Simulation summary

CaCN2 (R-3m, no. 166), -1.2% strain applied along the [11-20] axis / PET-OMat-S (machine-learned potential) / energy relative to the unstrained structure 0.519 meV atom⁻¹ / σ (uniaxial, tension positive) -0.936 GPa